DFT results

formula & space group & system & theory & remark & result \\
\hline
Fe2Co2Al & R-3m & (01-15) surface & DFT (r2SCAN) & on (01−15), next to Co and Fe & energy of H2's fragments side by side in r2SCAN -1.25 eV \\
Zr2CoCuSn2 & P-4m2 & - & DFT (r2SCAN) & - & net moment 0.00 μB/atom \\